Simulation summary

With r2SCAN, we obtain for a Zn₃Ta₂O₈(001) slab (space group C2/c) (half a plane of Zn termination above 2 O, from the bulk band edges) an ionization energy of 7.11 eV.

Calculations on Te vacancy in Sc3GaTe6 (space group Cmc21) (site 8b at 0.16 0.04 0.3, in the growth that favours it most) with r²SCAN+rVV10 with HSE06 band edges (remark: further charges may be stable) yield a formation energy with Fermi level in mid gap of 1.31 eV.

Calculations on a dilute solid solution of arsenic in copper germanium sulphide (space group Imm2) with r2SCAN (remark: it replaces S) yield a heat of solution at saturation of 0.19 eV and a change of volume of 4.3 Å³ per solute atom.

Calculations on V_{In} in InGa₂As₃ (space group Cc) (in the growth that favours it most) with r²SCAN+rVV10 with HSE06 band edges yield a formation energy with Fermi level at valence band top (charge +1) of 2.01 eV, a formation energy with Fermi level at valence band top (charge 0) of 2.72 eV, a formation energy with Fermi level at valence band top (charge -1) of 3.49 eV and a formation energy with Fermi level at valence band top (charge -3) of 4.34 eV.

With r²SCAN+rVV10, we obtain for a V₃MoS₈(100) slab (space group Cm) (2 S termination above 2 V) a work function of 5.98 eV.

With HSE06, we obtain for the (20-1) surface of Sr2Mg(BO3)2 (space group C2/m) (ending in O (out of BO) over B (out of BO) and Sr, from the bulk band edges) an electron affinity of 1.32 eV.

With r²SCAN with HSE06 band edges, we obtain for Mg_{Dy} in Li₃DySb₂ (space group P3̄m1) (remark: 4f levels left out) a transition level above valence band (0/-1) of 0.01 eV and a transition level below conduction band (0/-1) of 0.12 eV.

With r²SCAN+rVV10, we obtain for a C₆H₈Ag₂N₄O₆S(111̄) slab (space group P1̄) (H (out of HO₂) termination above CNO, 2 H, 2 O (out of HO₂) and AgH) a filled surface states above valence top of 0.11 eV and a tensile surface stress averaged over directions of 0.4 N/m.

Calculations on an yttrium vanadate(101) slab (space group I4₁/amd) (Y termination above 2 O, from the bulk band edges) with HSE06 yield an electron affinity of 2.24 eV.

With HSE06, we obtain for Cl on O's site in ZrW2O8 (space group P213) (site 4a at 0.48 0.48 0.48) a transition level above valence band (+1/0) of 3.80 eV and a transition level below conduction band (+1/0) of 1.38 eV.

With r2SCAN, we obtain for an AgRu₂(P₂O₇)₂(001) slab (space group P1̄) (half a plane of AgRu termination above O) a moment within spheres of topmost atoms (Ru) of 1.52 μB.

Calculations on a Tutton's salt K₂Fe(SO₄)₂·6H₂O(102̄) slab (half a plane of H termination above half a plane of H and H, from the bulk band edges) with HSE06 yield an electron affinity of 0.55 eV.

Calculations on a random alloy of Ca0.75Sr0.25SiO3 (space group P-1) with r2SCAN yield a volume of 12.9 Å³/atom.

Calculations on neutral V_{S} in ottemannite ditin trisulfide (site 4c at 0.28 0.25 0.71, S-rich) with r²SCAN+rVV10 yield a formation energy of 1.68 eV.

With r²SCAN+rVV10 with HSE06 band edges, we obtain for Se_{W} in 2H-tungsten(IV) selenide a transition level above valence band (0/-1) of 0.84 eV, a transition level below conduction band (0/-1) of 0.66 eV, a transition level above valence band (-1/-2) of 1.46 eV and a transition level below conduction band (-1/-2) of 0.04 eV.

Calculations on a rock-salt titanium(IV) carbide(111) slab (space group Fm3̄m) (half a plane of C termination above Ti) with r2SCAN yield an outer atoms move out from slab middle (C) of -0.23 Å.